Simulation summary

We ran r²SCAN on an O atom (bonded to 1 In and 2 Zn; 3.72 Å from the defect) at interstitial H (charge -1; as a hydroxyl; nearest metals Zn at 2.2 Å, In at 2.6 Å, Ga at 2.6 Å, In at 2.7 Å and In at 2.8 Å) in non-crystalline InGaZnO4 formed by cooling at 3 kelvin per picosecond (remark: such values missed their lab check; a learned potential made the glass; metals trap two of the electrons, and in HSE06 such forms are almost never as stable as charge +1; includes a lasting rearrangement of the glass) and found that its electric quadrupole coupling constant C_Q of the O-17 nucleus is -4.61 MHz and its ηQ is 0.86.